DFT results

* adsorbate-free Mo (110) facet, surface Mo atom (bonded to 10 Mo, and to In of the adsorbate; level with the adsorbate-free surface's top heavy atom; one of 4 alike) beside reacted InMe3 (split into CH3In (on Mo) and 2 × CH3 (on Mo)), 0.89 nm⁻² coverage: r2SCAN ΔSCF on r2SCAN+rVV10 geometries (remark: its lab check passed, but had no case like this; other products may be lower) Mo 3d5/2 core-electron binding energy (CEBE) from E_F on a scale anchored to one measured line 227.57 eV, binding energy offset of the molybdenum 3d5/2 photoemission peak from the substrate's own peak -0.32 eV, ΔBE_initial(Mo 3d5/2) vs. substrate peak -0.25 eV, final-state (screening) contribution to the Mo 3d5/2 binding energy shift from the substrate line -0.07 eV